Simulation summary

Compound	Space group	System	Method	Remark	Result
Ba2YMoO6	Fm-3m	-	DFT-r2SCAN	-	density of states within about 0.2 eV of the Fermi level 0.375 states/eV per atom
ZrNiZn3	P-1	-	r2SCAN+rVV10	-	density of states within about 0.4 eV of the Fermi level 0.522 states/eV per atom
titanite-type CaAlSiO4F	-	-	mBJ	-	computed band gap 7.76 eV
(110) Mg2CdN2 surface	I4/mmm	8.8 Å slab	DFT-r2SCAN	-	mean distance to the nearest neighbour 2.103 Å; distance between the film's outermost nuclei 7.230 Å; shortest distance between two atoms 2.067 Å
InGa5TeSe5	Cm	-	HSE06+D3	-	computed smallest direct gap 1.565 eV
(100) Ti7Rh surface	Immm	7.7 Å slab	DFT-HSE06	doubtful: it includes the strain energy of another functional's geometry	surface energy 2.11 J/m2
CdZn4SeTe4	Imm2	-	Stillinger-Weber (force field)	without LO-TO splitting	highest zone-center phonon frequency 300 cm-1
Ag4Cu	C2/c	(001) surface, 9.2 Å film	DFT-r2SCAN	-	surface energy 0.96 J/m2
(001) ScBN2 surface	C2/m	4.9 Å slab	rev-vdW-DF2	-	density of states within about 0.2 eV of the Fermi level 0.146 states/eV per atom
Li2CaHfF8	I-4	neutral Hf interstitial (Hf_i), 24 atoms per supercell	MS1	-	computed widest gap near the Fermi level 3.740 eV; computed gap between filled and empty levels 0.904 eV
(010) CaPb2Te3 surface	Immm	12.8 Å slab	DFT-HSE06	-	computed smallest direct gap 1.857 eV
Zr5Ga2C3	C2/m	Zn substitutional on Ga (Zn_Ga), site fraction 1/6	DFT-HSE06	-	density of states within about 0.4 eV of the Fermi level 0.272 states/eV per atom
Ga2AlAs3	P31m	(10-10) surface, 18.0 Å film	DFT-HSE06	-	electron affinity 3.68 eV
MgHgO2	R-3m	In substitutional on Mg (In_Mg), site fraction 1/13	DFT-HSE06	doubtful	substitution energy 3.02 eV
SrPdIn	P-6m2	neutral vacancy on the Pd sublattice (V_Pd), 36 atoms per supercell	DFT-r2SCAN	-	density of states within about 0.4 eV of the Fermi level 0.615 states/eV per atom
Hf4InC2Sb	P-6m2	-	DFT-PBEsol	-	formation energy -0.80 eV/atom
3C-germanium carbide	-	-	DFT (LDA)	-	volume 11.9 Å³/atom
Mg6TiO8	Fm-3m	neutral Ti interstitial, 30-atom cell	DFT-HSE06	-	computed widest gap near the Fermi level 2.885 eV; computed gap between filled and empty levels 1.816 eV; net spin moment of the cell 2 μB; largest spin moment on one atom 0.821 μB
Be2SeTe	P-4m2	neutral vacancy on the Se sublattice (V_Se), 32-atom cell, μi = μi(pure element)	DFT-r2SCAN	-	formation energy 5.32 eV
Ba2La4Sb3O2	I4/mmm	(101) surface, 9.7 Å film	DFT-r2SCAN	-	surface energy 0.73 J/m2
(100) Rb2MgCl2Br2 surface	I4/mmm	7.5 Å slab	DFT-HSE06	-	mean distance to the nearest neighbour 2.801 Å; distance between the film's outermost nuclei 5.302 Å; shortest distance between two atoms 2.431 Å
(110) TaNi4Al5 surface	P4/mmm	4.0 Å slab	DFT-HSE06	doubtful	density of states within about 0.2 eV of the Fermi level 0.390 states/eV per atom
SnGeSe2	P2_1/m	two-dimensional structure, 1 layer thick	TM	-	ionization energy 4.62 eV
Al2AsSb	Pmc21	neutral As vacancy, 64-atom cell, from the pure elements	DFT-PBEsol	-	formation energy 3.53 eV